{"compound": "F-terminated m-HfO₂(-111) (18.3 F nm⁻²)", "system": "surface O atom (bonded to 2 Hf; 3.6 Å below the adsorbate-free surface's top heavy atom) beside intact adsorbed SiH(NMe2)3, surface concentration Γ = 0.76 nm⁻²", "method": "HSE06 ΔSCF on r2SCAN+rVV10 geometries", "remark": "its lab check passed, but had no case like this; the surface is metastable, as it has a lower form; a bond of the surface opens", "core-level O 1s binding energy (from the vacuum level of the adsorbate-free surface, calibrated to one measured line) [eV]": 536.91, "core-level O 1s binding-energy shift (relative to the substrate's own line) [eV]": -1.04}